Simulation summary

| Crystal | Space group | System | Theory | Remark | Result | measured |
|---|---|---|---|---|---|---|
| Sc2VAlO6 | R3 | - | SevenNet-l3i5 (machine-learned potential) | - | elastic constant C11 -3478 GPa; elastic constant C12 3950 GPa; elastic constant C13 122.7 GPa; elastic constant C33 234.4 GPa; elastic constant C44 -9298 GPa | - |
| Eu2SiN2O2 | P-3m1 | - | SevenNet-0 (machine-learned potential) | - | elastic constant C11 127.2 GPa; elastic constant C12 62.59 GPa; elastic constant C13 59.58 GPa; elastic constant C33 179.0 GPa; elastic constant C44 -9.02 GPa | - |
| AgBiSiSe4 | I-4 | on the lattice of AgInSiSe4 | PET-OMAD-S (machine-learned potential) | - | elastic constant C11 61.53 GPa; elastic constant C12 50.97 GPa; elastic constant C13 35.03 GPa; elastic constant C33 37.11 GPa; elastic constant C44 -8.19 GPa | - |
| Zr3Sn | P63/mmc | - | r²SCAN | doubtful: the cell is unstable against strain in DFT | elastic constant C11 50.24 GPa; elastic constant C12 192.9 GPa; elastic constant C13 69.74 GPa; elastic constant C33 193.5 GPa; elastic constant C44 35.83 GPa | - |
| Cu2ZnO3 | P-3m1 | - | MACE-MPA-0 (machine-learned potential) | - | elastic constant C11 188.2 GPa; elastic constant C12 206.2 GPa; elastic constant C13 136.0 GPa; elastic constant C33 248.5 GPa; elastic constant C44 -113.4 GPa | - |
| PdAlSn | R3m | - | PET-OMat-S (machine-learned potential) | - | elastic constant C11 82.77 GPa; elastic constant C12 68.57 GPa; elastic constant C13 55.44 GPa; elastic constant C33 149.7 GPa; elastic constant C44 -6.75 GPa | - |
| CsCl-type CoSi | Pm-3m | - | WC | doubtful: the cell is unstable against strain in DFT | elastic constant C11 206.7 GPa; elastic constant C12 230.9 GPa; elastic constant C44 73.64 GPa | - |
| ZrCu3S4 | P-43m | in the unit cell of ZrAg3S4 | PET-OMat-S (machine-learned potential) | - | elastic constant C11 36.84 GPa; elastic constant C12 -5.69 GPa; elastic constant C44 -4.36 GPa | - |
| SrMoTeO6 | P312 | in the unit cell of SrMnTeO6 | SevenNet-0 (machine-learned potential) | - | elastic constant C11 168.2 GPa; elastic constant C12 141.9 GPa; elastic constant C13 82.14 GPa; elastic constant C33 117.0 GPa; elastic constant C44 29.23 GPa | - |
| CsNa2P | Fm-3m | - | MACE-MPA-0 (machine-learned potential) | - | elastic constant C11 41.12 GPa; elastic constant C12 15.03 GPa; elastic constant C44 -4.17 GPa | - |
| rock-salt GeS | Fm-3m | at 2 GPa | vdW-DF | - | elastic constant C11 157.7 GPa | - |
| Ca2BiI | R-3m | in the unit cell of Sr2BiI | MACE-MPA-0 (machine-learned potential) | - | elastic constant C11 34.20 GPa; elastic constant C12 10.36 GPa; elastic constant C13 1.85 GPa; elastic constant C33 19.67 GPa; elastic constant C44 0.69 GPa | - |
| Al3NiCu2 | P4mm | - | PET-OMat-S (machine-learned potential) | - | elastic constant C11 133.1 GPa; elastic constant C12 136.7 GPa; elastic constant C13 102.6 GPa; elastic constant C33 203.1 GPa; elastic constant C44 91.98 GPa | - |
| WTa2Co | R-3m | - | EAM (force field) | - | elastic constant C11 232.6 GPa; elastic constant C12 119.6 GPa; elastic constant C13 80.24 GPa; elastic constant C33 267.8 GPa; elastic constant C44 15.55 GPa | - |
| PdAg6Au2In3 | P3m1 | - | MACE-MPA-0 (machine-learned potential) | - | elastic constant C11 116.3 GPa; elastic constant C12 72.24 GPa; elastic constant C13 51.32 GPa; elastic constant C33 119.4 GPa; elastic constant C44 8.52 GPa | - |
| Pd3Ag6Sn2Bi | P3m1 | - | PET-OMat-S (machine-learned potential) | - | elastic constant C11 98.12 GPa; elastic constant C12 115.2 GPa; elastic constant C13 55.88 GPa; elastic constant C33 96.10 GPa; elastic constant C44 6.84 GPa | - |
| AgSc3As2Te2 | P-4m2 | - | PET-MAD-S 1.6 (machine-learned potential) | - | elastic constant C11 37.21 GPa; elastic constant C12 126.2 GPa; elastic constant C13 34.54 GPa; elastic constant C33 31.70 GPa; elastic constant C44 -8.91 GPa | - |
| V4C2InSn | P-6m2 | - | HSE06 | doubtful: the result may have an error that comes from the set-up or the analysis | elastic constant C11 -41.04 GPa; elastic constant C12 -227.0 GPa; elastic constant C13 167.9 GPa; elastic constant C33 258.6 GPa | - |
| SrNa2S2 | I4/mmm | - | PET-OMAD-S (machine-learned potential) | doubtful: the cell is unstable against strain in DFT | elastic constant C11 80.08 GPa; elastic constant C12 10.13 GPa; elastic constant C13 19.19 GPa; elastic constant C33 103.3 GPa; elastic constant C44 -3.32 GPa | - |
| SrZn5Bi4 | P-3m1 | - | SevenNet-l3i5 (machine-learned potential) | - | elastic constant C11 32.40 GPa; elastic constant C12 34.74 GPa; elastic constant C13 34.58 GPa; elastic constant C33 57.04 GPa; elastic constant C44 -20.29 GPa | - |
| ZrCoPtAl | F-43m | - | MACE-MPA-0 (machine-learned potential) | - | elastic constant C11 162.1 GPa; elastic constant C12 177.2 GPa; elastic constant C44 27.72 GPa | - |
| Li2CdSn | Fm-3m | - | SevenNet-0 (machine-learned potential) | - | elastic constant C11 29.56 GPa; elastic constant C12 34.64 GPa; elastic constant C44 19.97 GPa | - |
| MoRuCu | I4mm | - | PBEsol | doubtful: the cell is unstable against strain in DFT | elastic constant C11 251.9 GPa; elastic constant C12 294.4 GPa; elastic constant C13 196.5 GPa; elastic constant C33 371.2 GPa; elastic constant C44 135.6 GPa | - |
| U | Im-3m | - | vdW-DF2 | doubtful: the cell is unstable against strain in DFT | elastic constant C11 32.27 GPa; elastic constant C12 115.1 GPa; elastic constant C44 31.04 GPa | - |
| CdSiS | P3m1 | - | r2SCAN+rVV10 | - | elastic constant C11 103.5 GPa; elastic constant C12 10.41 GPa; elastic constant C13 6.55 GPa; elastic constant C33 35.42 GPa; elastic constant C44 -2.82 GPa | - |
| Y2BiN2 | I4/mmm | - | HSE06 | doubtful: the cell is unstable against strain in DFT | elastic constant C11 49.64 GPa; elastic constant C12 50.68 GPa; elastic constant C13 22.93 GPa; elastic constant C33 38.56 GPa; elastic constant C44 3.83 GPa | - |
| V3Te4 | R-3 | - | PBEsol | doubtful: the cell is unstable against strain in DFT | elastic constant C11 40.04 GPa; elastic constant C12 84.63 GPa; elastic constant C13 38.98 GPa; elastic constant C33 72.97 GPa; elastic constant C44 -82.25 GPa | - |
| Ti5W | P6/mmm | - | MACE-MPA-0 (machine-learned potential) | - | elastic constant C11 201.6 GPa; elastic constant C12 121.4 GPa; elastic constant C13 93.64 GPa; elastic constant C33 205.7 GPa; elastic constant C44 -47.58 GPa | - |
| Sc4SnSiS2 | I-4m2 | - | SevenNet-0 (machine-learned potential) | - | elastic constant C11 184.3 GPa; elastic constant C12 21.28 GPa; elastic constant C13 37.44 GPa; elastic constant C33 169.3 GPa; elastic constant C44 -23.12 GPa | - |
| bcc lanthanum | - | - | vdW-DF2 | doubtful: the cell is unstable against strain in DFT | elastic constant C11 7.59 GPa; elastic constant C12 41.58 GPa; elastic constant C44 13.68 GPa | C44 10 GPa (bcc, bcc phase, stabilised by temperature) |
| HgAsN | P3m1 | - | PET-OMat-S (machine-learned potential) | doubtful: it relaxed to a cell whose proportions differ from the given one's by over 8% | elastic constant C11 127.0 GPa; elastic constant C12 62.64 GPa; elastic constant C13 -1.17 GPa; elastic constant C33 22.05 GPa; elastic constant C44 -5.00 GPa | - |
| Zn3PdGa2Al3 | P-62m | - | r²SCAN | doubtful: the cell is unstable against strain in DFT | elastic constant C11 141.3 GPa; elastic constant C12 88.99 GPa; elastic constant C13 72.99 GPa; elastic constant C33 79.43 GPa; elastic constant C44 -29.88 GPa | - |